First-principles data

According to RPBE//rev-vdW-DF2, the reaction Mo(PhEt)2* → Mo(cyclo[C(CHCH3)CHCHCHCHCH])(PhEt)* + H* on Mo(110) precovered with 1.1 PhEt per nm² (1.75 nm² cell, PhEt: ethylbenzene) (remark: the reactant is unbound in this method, so this means little) has an E_a from the adsorbed reactant of 0.31 eV. At the r2SCAN+rVV10//rev-vdW-DF2 level, the decomposition of surface-bound CCO to surface-bound C2 and oxygen adatom on Ni(111) (remark: the same calculation in rev-vdW-DF2 missed its lab check) shows an E_a from the adsorbed reactant of 2.19 eV.